Calculated properties

According to HISS, O-site N near the a-SiO$_2$/a-InGaZnO$_4$ interface (2.5 Å deep in the a-InGaZnO$_4$ layer measured from interface 1, bonded to 1 Ga, 1 In and 1 Zn) (remark: one site in one model; a metastable level in HSE06; a nearby site is lower; a lower state of another sort isn't counted; includes a wider rearrangement of the stack; not converged with the cell's size; an unsure charge correction; the same calculation in HSE06 missed its lab check) has a transition level above valence band of amorphous InGaZnO4 (+4/+3) of 2.45 eV.
According to HISS, O-deficient site (V_O) with added N close to the a-Al$_2$O$_3$/a-InGaZnO$_4$ interface (at a depth of 2.4 Å in amorphous InGaZnO$_4$ from interface 1) (remark: one site in one model; the glass itself may hold the carrier; includes a wider rearrangement of the stack; the same calculation in HSE06 missed its lab check) has a transition level above valence band of amorphous InGaZnO4 (+5/-1) of 2.71 eV.
According to TASK, Ga-site Al near the a-HfO$_2$/a-InGaZnO$_4$ interface (at a depth of 2.9 Å in amorphous InGaZnO$_4$ from interface 1) (remark: one site in one model; one charge is only metastable; the glass itself may hold the carrier; involves a charge at which the stack's own anions bond to each other; the same calculation in HSE06 missed its lab check) has a transition level above valence band of amorphous InGaZnO4 (+2/+1) of -0.10 eV.